Formula  System  Method  Energy relative to the unstrained cell [meV/atom]  Mean in-plane stress, positive in tension [GPa]
skutterudite RhSb₃  biaxially strained by +2.4% in the (001) plane  revTPSS  18.04  4.662